Simulation summary

Calculations on gaseous SnHMe2 (name: hydridodimethyltin) with binary-encounter-Bethe (BEB) theory on G0W0 levels//ωB97X-D3(BJ) (remark: this method missed its lab check) yield a peak total electron-impact ionization cross section of 11.6 Å². Calculations on an F atom (bonded to 2 Hf of the surface; F-surface Hf 2.08 to 2.16 Å) of reacted hexafluorobutadiene (split into C4F4 (on Hf and O) and 2 × F (on Hf)) on clean m-HfO2(001) (coverage 0.95 per nm²) with PBEsol ΔSCF on r2SCAN+rVV10 geometries (remark: not checked against measurements; the surface is metastable, as it has a lower form; other products may be lower) yield a core-level F 1s binding-energy shift (relative to F bonded to C in gaseous C4F6, F-C 1.31 Å) of -4.49 eV. Calculations on GaAlAs2 (P-4m2) with Zn on 12.5% of the Ga sites (1.4×10²¹ cm⁻³) (ordered alloy, periodic array of neutral dopants, at the undoped r2SCAN lattice, no spin-orbit coupling) with LAK on r2SCAN geometries (remark: not checked against measurements) yield a number of free holes per dopant of 1. Calculations on a Sb-on-Zr substitution in cubic ZrN [No. 225] with DFT (r2SCAN) yield a Bader charge of Sb of 1.61 e, a magnetic moment of Sb of 0 μB and a shortest Sb-N distance of 2.32 Å. Calculations on an unsaturated bond on a Si atom bonded to three O atoms, close to the interface of SiO2 on Si0.75Ge0.25(110) strained to match Si (4.3 Å into the amorphous SiO2 from interface 2, total charge 0, reaction: Si-H + HCl → Si-Cl + H2) with HISS (remark: one path at one site in one model; an end point may not be fully relaxed; the reactants have a lower arrangement; not checked against measurements) yield a forward barrier of 1.16 eV and a reaction energy (final less initial state) of -1.51 eV. With DFT (r2SCAN), we obtain for a C-on-O substitution in rutile SnO2 [No. 136] (net spin 0 μB at charge 0 and 1 μB at charge -1) (remark: one charge is never the lowest (negative U); a lower electronic state was found; this method missed its lab check) a transition level above valence band (0/-1) of 1.20 eV and a transition level below conduction band (0/-1) of 0.58 eV. With CCSD(T)//ωB97X-D3(BJ), we obtain for the gas-phase dissociative electron attachment e⁻ + TaMeCl4 → TaCl4⁻ + CH3 (remark: not checked against measurements; a ground state's spin is unsure) a thermochemical threshold energy at 0 K of 0.51 eV. Calculations on pyridine adsorbed on bare Si(111), with adatoms and rest atoms (2×2) (coverage 0.65 per nm², intact) with r2SCAN+rVV10 yield a vacuum level shift on adsorption of -0.37 eV. With PBE0-D3(BJ)//ωB97X-D3(BJ), we obtain for the prereaction complex for the ligand exchange WHCl4(g) + AlH3(g) → WH2Cl3(g) + AlH2Cl(g) (doublet) (remark: not checked against measurements; strong spin-orbit coupling is left out) an enthalpy at 298 K relative to the separated reactants of -120.9 kJ/mol. With PBEsol on r2SCAN geometries, we obtain for an excess Ti atom dissolved in porous OSG (SiCOH) at two methyl groups per three Si (charge +2, Fermi level at mid-gap, mean over cells' lowest sites) (remark: not checked against measurements; the glass is a bond-switching model) a solution energy (against bulk Ti) of 2.89 eV and a solution energy (against a free Ti atom) of -2.94 eV. Calculations on tantalum diffusion along the CSL heterointerface of Cu(111) and β-phase Si3N4(0001) (matched at 9:1 surface cells, rotated by 0°, Si3N4 strained by -0.3% and -0.3%) with RPBE (remark: the same calculation in r2SCAN missed its lab check; an idealized interface) yield a segregation energy from its most stable site in bulk Cu (negative if bound) of -0.77 eV. Calculations on OH⁻ attack on a GeH2(SiH3)-SiH3 cluster representing SiGe with Ge–Si bond rupture in aqueous medium (2 further explicit waters, etchant at 1 mol/L, direct path with no adduct) with LC-ωPBE-D3(BJ)/SMD//B3LYP-D4 (remark: this method missed its lab check) yield a Gibbs energy of the reactant complex relative to the separated reactants (25 °C) of 28.3 kJ/mol, a Gibbs energy of the first transition state relative to the separated reactants (Ge-O forms and Ge-Si breaks, 25 °C) of 114.2 kJ/mol, a Gibbs energy of the intermediate relative to the separated reactants (with the bond broken and a new group on the center, 25 °C) of 109.0 kJ/mol, a Gibbs energy of the second transition state relative to the separated reactants (H transfer, 25 °C) of 112.9 kJ/mol and a Gibbs energy of the product complex relative to the separated reactants (25 °C) of 34.0 kJ/mol. With r2SCAN molecular dynamics, we obtain for one impact of a neutral 25 eV H atom on bare alpha-quartz SiO2(0001) capped by Si–O–Si bridges (incident along the normal, aimed at a point 0.1 Å from the highest Si atom, on a line that passes 1.57 Å from O at the top and 1.51 Å from O 0.1 Å below the top, slab at 0 K, depths below the host's highest atom, negative above it) (remark: the pseudopotentials make the closest collision's repulsion too low; one trajectory, not a mean) a depth of the projectile (at 0.1 fs) of -2.41 Å, a depth of the projectile (at 1 fs) of -1.78 Å, a depth of the projectile (at 2 fs) of -1.15 Å, a depth of the projectile (at 2.9 fs) of -0.54 Å, a depth of the projectile (at 4.1 fs) of -0.06 Å and a depth of the projectile (at 4.6 fs) of -0.18 Å. Calculations on HfH(NH2)Cl2* dissociation to Hf(NH2)Cl2* + H* on the HfN(100) surface exposing both Hf and N with rev-vdW-DF2 (remark: this method puts whole depositions too far uphill) yield a reaction energy (each species adsorbed separately) of 1.16 eV. Calculations on an O atom (bonded to 1 In and 2 Ga; 3.78 Å from the defect) at an O vacancy (charge 0; the missing O was bonded to 1 In, 1 Ga and 1 Zn; nearest metals Zn at 1.6 Å, Ga at 1.6 Å, In at 2.2 Å, Ga at 3.2 Å and Ga at 3.7 Å) in amorphous multicomponent oxide with In, Ga and Zn cations in a mole ratio of 3:2:1 with LAK on r2SCAN geometries (remark: such values missed their lab check; a learned potential made the glass) yield a quadrupole coupling C_Q of ¹⁷O of 4.99 MHz. With r2SCAN+rVV10, we obtain for the band of the antisymmetric deformation of CH3 bonded to C (the higher in wavenumber of 2 such; 3 modes per cell) at the reacting site after the step AlMe2(OiPr) → AlMe(OiPr)* + Me* on clean Ru(0001) surface (1.0 nm² cell) (remark: such values missed their lab check in r2SCAN+rVV10; the product may have lower forms) a harmonic wavenumber (intensity-weighted mean) of 1464 cm-1 and a harmonic wavenumber with D in place of H of 1056 cm-1.